AM05 predicts that AlScY4N6 (space group No. 12) (remark: doubtful: the cell and its end members may not have kept one structure) has an energy relative to the composition-weighted average of Y2ScN3 and Y2AlN3 in their Immm forms of 15.80 meV per atom.